DFT results

DFT-LDA gives InGaPAs (No. 6) ((100) biaxial strain, ε = -3%) a volume per atom of 22.5 A^3/atom.
DFT (PBEsol) predicts that K₂GeAs₂ (No. 72) ((001) biaxial strain, ε = +1%) has a hole eff. mass (directional harmonic avg.) of 0.948 m₀, a total energy per atom referenced to zero strain of 0.612 meV atom⁻¹ and a mean biaxial stress (tension positive) of 0.486 GPa.